Calculated properties

| Compound | Space group | Case | Functional | Remark | Result |
|---|---|---|---|---|---|
| AlZr2NbO8 | #82 | -1% uniaxial strain along [001] | CHGNet 0.3.0 (machine-learned potential) | - | total energy per atom referenced to zero strain 0.757 meV/atom; applied uniaxial stress (σ > 0 for tension) -2.248 GPa |
| Li2Fe3TeO8 | #186 | +1.5% biaxial strain in the (0001) plane | MACE-MPA-0 (machine-learned potential) | - | total energy per atom referenced to zero strain 3.206 meV/atom; average in-plane normal stress (+ tensile, − compressive) 3.012 GPa |
| VCr2AlO6 | R3 | -2% biaxial strain in the (0001) plane | SevenNet-0+D3(BJ) (machine-learned potential) | not the ground state | total energy per atom referenced to zero strain 7.277 meV/atom; average in-plane normal stress (+ tensile, − compressive) -5.979 GPa |
| ordered In0.5Ga0.5Sb | #156 | +2% biaxial strain in the (0001) plane, other dimensions held | rSCAN | - | total energy per atom referenced to zero strain 8.228 meV/atom; average in-plane normal stress (+ tensile, − compressive) 2.062 GPa |